Task: estimate the r2SCAN result for the potassium cadmium zinc germanide K4CdZnGe2 (space group No. 12).
Answer: ⟨q_Bader⟩(K) 0.73 e, ⟨q_Bader⟩(Cd) -0.25 e, ⟨q_Bader⟩(Zn) -0.20 e and ⟨q_Bader⟩(Ge) -1.23 e

Task: estimate the r2SCAN result for Ti3Pd4Al (space group Pmma).
Answer: ⟨q_Bader⟩(Ti) 1.33 e, ⟨q_Bader⟩(Pd) -1.33 e and ⟨q_Bader⟩(Al) 1.30 e